- Ti4NbRu5 (P4/m), (101) surface, 5.6 Å film: r²SCAN+rVV10 mean density of states in a window of roughly ±0.2 eV centred on E_F 0.792 states/eV per atom
- NiCu4, (001) film, about 11 Å thick ({311} on the underlying cubic axes): WC work function 4.54 eV
- cubic Ra (Im-3m): r2SCAN calculated energy gap 0.00 eV
- trigonal Nb2TiMoN4 (P-3m1): r2SCAN mean density of states in a window of roughly ±0.4 eV centred on E_F 0.488 states/eV per atom